First-principles data

Fm-3m ScSb(100) on F-43m BeSe(100) was studied in r²SCAN+rVV10, where its shortest distance across equals 2.40 Å and its interface dipole equals -0.547 eV.

Within r²SCAN+rVV10, FeCo(110) [Pm-3m] deposited on GeO2(110) [P4_2/mnm] is found to have a shortest distance across of 1.95 Å and an interface dipole of -1.32 eV.

Within r²SCAN+rVV10, RuAl(110) [Pm-3m] deposited on TiPtSn(110) [F-43m] is found to have a shortest distance across of 2.43 Å and an interface dipole of 0.215 eV.

SrF2(110) [Fm-3m] deposited on SiO2(10-11) [P3_221], coincidence cell 2 was studied in r²SCAN+rVV10, where its shortest distance across equals 1.61 Å.